Computed values

Calculations on a (110)-oriented surface of iron cobalt antimonide FeCoSb4 (P2/m, no. 10) (d_slab = 5.6 Å) with DFT (LDA) (remark: doubtful: it includes the strain energy of another functional's geometry) yield a specific surface energy of 0.79 J m-2.

Calculations on the (11-20) surface of Mo4C3 (R3m) (7.5 Å film) with HSE12 (remark: doubtful: it includes the strain energy of another functional's geometry) yield a specific surface energy of 2.79 J m-2.

With DFT-PBEsol, we obtain for a (110)-oriented surface of La-Sc-Zn compound La3ScZn4 (P4/mmm, no. 123) (d_slab = 4.9 Å) a specific surface energy of 0.98 J m-2.

With DFT-PBEsol, we obtain for a (110)-oriented surface of La-Y-Ni compound La2YNi (P4mm, no. 99) (d_slab = 9.8 Å) a specific surface energy of 0.85 J m-2.

With DFT-r2SCAN, we obtain for a (100)-oriented surface of barium copper aluminum silicide BaCuAlSi2 (I-4m2, no. 119) (d_slab = 6.5 Å) a specific surface energy of 0.85 J m-2.

With DFT-HSE06, we obtain for a (100)-oriented surface of Ag-Zn-Sn compound Ag2Zn2Sn (P4/mbm, no. 127) (d_slab = 7.8 Å) (remark: doubtful: it includes the strain energy of another functional's geometry) a specific surface energy of 0.60 J m-2.

With DFT-r2SCAN, we obtain for a (100)-oriented surface of iridium indium oxide IrIn2O6 (Pnnm, no. 58) (d_slab = 10.0 Å) a specific surface energy of 0.82 J m-2.

With HISS, we obtain for a (10-10)-oriented surface of scandium zirconium nitride Sc2Zr3N4 (P-3m1, no. 164) (d_slab = 5.6 Å) (remark: doubtful: it includes the strain energy of another functional's geometry) a specific surface energy of 2.68 J m-2.

With DFT-r2SCAN, we obtain for the (100) surface of Cs2ReFBr5 (I4mm) (3.7 Å film) (remark: not the ground state) a specific surface energy of 0.13 J m-2.

With DFT-PBEsol, we obtain for a (100)-oriented surface of titanium niobium oxide TiNbO4 (Pmma, no. 51) (d_slab = 3.9 Å) a specific surface energy of 0.44 J m-2.

With BEEF-vdW, we obtain for the (110) surface of Pt4Ni (I4/m) (8.6 Å film) (remark: doubtful: it includes the strain energy of another functional's geometry) a specific surface energy of 2.00 J m-2.

With r2SCAN+SOC, we obtain for a (100)-oriented surface of hafnium vanadium germanide HfVGe (P4/nmm, no. 129) (d_slab = 11.0 Å) (remark: doubtful: it includes the strain energy of another functional's geometry) a specific surface energy of 2.59 J m-2.

With HISS+SOC, we obtain for a (001)-oriented surface of bismuth gallium oxide BiGaO3 (P2_1/c, no. 14) (d_slab = 7.5 Å) (remark: doubtful: it includes the strain energy of another functional's geometry) a specific surface energy of 0.38 J m-2.

With PET-OMat-S (machine-learned potential), we obtain for a (11-20)-oriented surface of Ba-Ir-Ga compound BaIrGa2 (R-3m, no. 166) (d_slab = 4.3 Å) a specific surface energy of 0.65 J m-2.

With PET-MAD-S 1.6+D3(BJ) (machine-learned potential), we obtain for the (001) surface of Fr2SnI4 (I4/mmm) (9.6 Å film) a specific surface energy of 0.14 J m-2.

Calculations on the (010) surface of PbS (P21/m) (4.0 Å film) with DFT-PBEsol yield a specific surface energy of 0.24 J m-2.